m-HfO2, La–C complex (La_Hf–C_O), on the O site with 3 Hf neighbours at a mean 2.08 Å, net spin 1 μB at charge +2 and 2 μB at charge +1, in a metastable form at charge +1 | DD-r2SCAN (remark: it has rearranged away from the named sites; one charge is never the lowest (negative U); the host also self-traps holes; such values missed their lab check) | vertical PL energy, valence band hole captured by the defect at q = +1 3.34 eV | vertical excitation energy from the VBM to the defect level, initial charge state +2 5.52 eV
HfZrO4 (space group Pc, no. 7), H–Y complex (H_i–Y_Zr), net spin 1 μB at charge -1 and 0 μB at charge -2, in a metastable form at charge -1 | HISS (remark: one charge is never the lowest (negative U); the host also self-traps holes; such values missed their lab check) | vertical PL energy, valence band hole captured by the defect at q = -2 0.98 eV | vertical excitation energy from the VBM to the defect level, initial charge state -1 5.66 eV
wurtzite AlN (space group P63mc), Pt on Al's site, net spin 1 μB at charge +2 and 2 μB at charge +1 | DD-r2SCAN (remark: such values missed their lab check) | Eem^vert (e⁻ capture, initial q = +2) 4.92 eV | optical ionization energy (vertical) for electron detrapping from charge +1 6.26 eV | vertical PL energy, valence band hole captured by the defect at q = +1 0.39 eV | vertical excitation energy from the VBM to the defect level, initial charge state +2 1.73 eV